First-principles data

| crystal | method | d_min(W-W) [Å] |
|---|---|---|
| Σ43 (556)[1-10] symmetric tilt grain boundary in bcc W | r²SCAN | 2.45 |